DFT results

Calculations on Ru₂Rh(001) surface (space group C2/m) (film thickness 18.4 Å) with optB88-vdW yield a work function of 5.30 eV.
Calculations on ZrTa₂Si₆(001) surface (space group C222) (film thickness 20.1 Å) with PBE yield a work function of 4.12 eV.